Computed values

a learned potential, quasi-harmonic to first order, on a structure that the potential relaxed and DFT didn't gives Zr3Mo2Al3B (P63/mcm) an orientationally averaged coefficient of linear thermal expansion α at 300 K from a machine-learned interatomic potential of 6.1 10⁻⁶/K, a MLIP-predicted mean CLTE, 300 K to 1000 K of 6.7 10⁻⁶/K, a MLIP-predicted mode-averaged Gruneisen parameter at T = 300 K of 1.27, a constant-volume temperature derivative of pressure at 300 K from a machine-learned force field of 2.78 MPa/K, an αa(300 K) from a machine-learned interatomic potential of 7.4 10⁻⁶/K and a b-axis CTE at 300 K (ML potential) of 7.4 10⁻⁶/K.
PBEsol gives NaGa2 (Imma) an ω_log of 9.7 meV, a defect-free London length λL of 57 nm, a ξ_clean of 111 nm, a superconducting gap variation over the Fermi surface of 22 % and a twice the first moment of the Eliashberg function α²F(ω) of 142 meV².
r2SCAN gives ZnInGaSe4 (I-4) a static εr of 10.
r2SCAN+rVV10 predicts that CuSnTaS5 (P21/m) (remark: or more) has an electron effective mass in the heaviest direction of 50 m_0 and a mh* along the heaviest direction of 50 m_0.
r2SCAN predicts that Sc5Tl3 (I4/mcm) has a net magnetization of 0.0 Bohr magnetons per atom.
PBEsol gives ScTaC2 (P4/mmm) a smallest principal value of the phonon-limited resistivity tensor at 300 K of 20.80 uOhm cm, a maximum-to-minimum directional resistivity ratio of 1.02 and a line resistivity at 8 nm linewidth and 300 K (square cross-section) of 43.1 uOhm cm.
r2SCAN predicts that Rb3Au3As2 (R-3m) has an E_f of -0.6 eV atom⁻¹.
r2SCAN predicts that Sr2Ru2Ge (Immm) has a ρ of 6.53 g/cm³, an energy above the lowest-energy combination of other phases of 278 meV per atom, an E_coh per atom of 4.12 eV atom⁻¹ and a DOS at the Fermi level of 0.48 per eV per atom.
the Bethe-Salpeter equation (on r2SCAN's bands) predicts that sodium tetrachloropalladate(II) (P4/mmm) has a BSE binding energy of the lowest singlet exciton of 1.805 eV and an E(S1) − E(T1) of 603.3 meV.
r2SCAN gives CaNi2Si (P63/mmc) a net magnetization of 0.0 Bohr magnetons per atom.
r2SCAN gives KPdPb (P21/m) an E_f of -0.3 eV atom⁻¹.
r2SCAN gives shandite-type Ni3Sn2S2 (R-3m) a minimum over directions of the r2SCAN phonon-limited resistivity ρ at 300 K of 29.14 uOhm cm.